Task: estimate the RPBE//r²SCAN+rVV10 result for the reaction O-SbCl2* + H2O → O-SbCl(OH)* + HCl (co-reactant's ligand exchange; following O-H* + SbCl3 → O-SbCl2* + HCl; the grafted Sb is bonded to one O of the surface) on α-cristobalite SiO2(101) with 4.9 single silanols per nm² (1.63 nm² cell) (remark: r2SCAN+rVV10 missed its lab check on barriers; a barrierless path may exist; the products lie above the transition state; the saddle covers only part of the step).
Answer: activation energy from the adsorbed state 0.75 eV, apparent barrier referenced to separated reactants 0.37 eV and energetic span of the reaction path, desorption included (largest rise from any state to a later one) 0.83 eV

Task: estimate the rev-vdW-DF2//r²SCAN+rVV10 result for the reaction O-H* + Ta(NMe2)5 → O-Ta(NMe2)4* + HNMe2 (first ligand exchange) on Ge(100)-(2×1) with 0.5 ML OH and 0.5 ML H, one of each per dimer, every OH on the same side of the dimer row (1.28 nm² slab cell) (remark: r2SCAN+rVV10 missed its lab check on barriers).
Answer: activation energy from the adsorbed state 0.09 eV, apparent barrier referenced to separated reactants -0.69 eV, reverse barrier height with respect to the products in their adsorbed state 1.30 eV and energetic span of the reaction path, desorption included (largest rise from any state to a later one) 0.85 eV

Q: What does HSE06-D3(BJ)//r²SCAN+rVV10 with a ωB97M-V cluster correction give for the etch step (*Si)2(*SiH)SiF + HF(g) + H2O(g) → (*Si)2SiF2 + *SiH2 + H2O(g) (HF breaking the Si-Si dimer bond, with H2O as the proton's relay; biaxially strained by +2%) on (100) silicon with a 2×1 dimer reconstruction and every dimer atom singly H-terminated (periodic slab with a lateral area of 1.23 nm²) (remark: r2SCAN+rVV10 missed its lab check on barriers; a higher saddle may lie on the way; the saddle covers only part of the step)?
A: The activation energy from the adsorbed state is 1.13 eV.